With ωB97X-D3(BJ), we obtain for gaseous MoO2(OMe)2⁻ (doublet, anion of: dimethoxodioxomolybdenum) a Hirshfeld spin population on each methoxo ligand of 0.07.